DFT results

Q: What does PET-MAD-S 1.6+D3(BJ) (machine-learned potential) give for In₅AlAs₆ (indium aluminum arsenide) in Cm?
A: The B0 is 60 GPa.

Task: estimate the PBE+D4 result for CsI in Fm-3m.
Answer: B0 10 GPa
When CsI (Pm-3m) is measured, the bulk modulus is 12.6 GPa (adiabatic).

Q: What does MACE-MPA-0 (machine-learned potential) give for MnVO4 in P21/c?
A: The B0 is 140 GPa.

Task: estimate the DFT (PBEsol) result for RuNiAl2 in P4/mmm.
Answer: B0 192 GPa

Task: estimate the DFT (PBEsol) result for NaLiTaNbO₆ in R3.
Answer: B0 117 GPa

Q: What does MACE-MPA-0 (machine-learned potential) give for cubic perovskite SrNbO3 in Pm-3m?
A: The B0 is 172 GPa.

Q: What does PET-MAD-S 1.6 (machine-learned potential) give for ordered Ta₀.₅Nb₀.₅Ru in P4/mmm?
A: The B0 is 194 GPa.

Q: What does DFT (PBE) give for HfSnSiGeO₈ in Cmm2?
A: The B0 is 212 GPa.

Q: What does DFT (PBEsol) give for Pd in Fm-3m?
A: The B0 is 204 GPa.
Experimentally, it has a bulk modulus of 189 GPa (fcc, 293 K, adiabatic).

Task: estimate the DFT (PBE) result for tin dioxide in P3₁21.
Answer: B0 16 GPa
Experimentally, SnO2 (rutile, P42/mnm) has a bulk modulus of 218 GPa (K' assumed 7).

Q: What does PET-OMat-S (machine-learned potential) give for Cr4MoW3N8 in P-3m1?
A: The B0 is 280 GPa.

Q: What does DFT (PBEsol) give for chalcopyrite cadmium silicon arsenide in I4̄2d?
A: The B0 is 67 GPa.

Task: estimate the MACE-MPA-0 (machine-learned potential) result for cubic perovskite lead metastannate.
Answer: B0 148 GPa

Task: estimate the DFT (PBE) result for TaV₂B₆ (tantalum vanadium boride) in R3̄m.
Answer: B0 287 GPa

Q: What does PET-OMAD-S (machine-learned potential) give for TiVSi₄ (titanium vanadium silicide) in F222?
A: The B0 is 153 GPa.

Task: estimate the PET-OMat-S+D3(BJ) (machine-learned potential) result for Cd₃HgSeTe₃ in Cm.
Answer: B0 41 GPa